Simulation summary

- AgMnSnSe4 (space group Imma, No. 74): r2SCAN electronic density of states at the Fermi level N(EF) 0.32 per eV per atom
- ScTi5Fe6 (space group Immm, No. 71): r2SCAN plasma frequency 4.06 eV, Fermi velocity vF (rms) 6.44 ×10⁵ m/s, ρλ 19.6 ×10⁻¹⁶ Ω m², minimum plasma frequency 3.78 eV, maximum plasma energy ħω_p 4.20 eV, figure of merit ρλ along the optimal transport axis 18.3 ×10⁻¹⁶ Ω m²
- Rh4InBi12 (space group Im-3): r²SCAN+rVV10 Rh 4d PDOS at EF (states/eV/Rh atom) 0.40, In 5s PDOS at EF (states/eV/In atom) 0.037, In 5p PDOS at EF (states/eV/In atom) 0.67, Bi 6s PDOS at EF (states/eV/Bi atom) 0.055, Bi 6p PDOS at EF (states/eV/Bi atom) 0.22
- GdAgO2 (space group P63/mmc, No. 194): r2SCAN average Bader volume of Ag 24.8 Å3, average Bader volume of Gd 14.9 Å3, average Bader volume of O 14.6 Å3
- Rb2(NH3)2C2 (space group C2/m, No. 12): r2SCAN energy spacing of the two uppermost valence bands 0.06 eV
- Rb2BeVS4 (space group Fddd, No. 70): HSE06 calculated band gap 1.36 eV
- Sr2PdAu3Bi4 (space group P-4m2): r²SCAN+rVV10 shortest Au–Bi distance 2.73 Å, shortest Pd–Bi distance 2.81 Å, shortest Sr–Pd distance 3.61 Å
- Nb5VW4 (space group P4/mmm, No. 123): r2SCAN K0 207 GPa
- Sr3LaCo2Ta2O12 (space group Pm, No. 6): r²SCAN+U V/N 12.6 Å³ per atom
- Pd12GeBi3 (space group P4/mmm, No. 123): r2SCAN average Bader volume of Pd 16.3 Å3, average Bader volume of Ge 13.8 Å3, average Bader volume of Bi 18.9 Å3
- Ba3CoTc2O9 (space group C2/m, No. 12): r²SCAN+U maximum sphere-projected spin moment 2.64 μB
- zirconium (space group P63/mmc, No. 194): r2SCAN maximum ρλ over the transport axes 13.0 ×10⁻¹⁶ Ω m²
- Zr2TiPd4As4 (space group Pm, No. 6): r2SCAN (remark: metallic, and in good metals electrons carry most of the heat) ratio of bulk modulus to shear modulus 2.40, longitudinal elastic wave velocity (vl) 5.08 km/s, transverse acoustic velocity 2.63 km/s, average elastic wave velocity vm 2.95 km/s, Debye characteristic temperature 337 K, minimum phonon thermal conductivity 0.85 W/m-K
- Tl2Ag2TiSe4 (space group C222, No. 21): HSE06 calculated minimum direct band gap 2.26 eV, calculated SOC-corrected band gap 1.77 eV, calculated smallest same-k valence-to-conduction gap with SOC 2.14 eV
- Ba5AuP (space group P21/m, No. 11): r²SCAN+rVV10 DOS at the Fermi level (SOC included) 0.48 per eV per atom
- LaRhPdGa2 (space group I-4m2, No. 119): r2SCAN Ga quadrupolar coupling constant CQ (absolute value) 7.36 MHz, highest ν_NQR(Ga) 3.68 MHz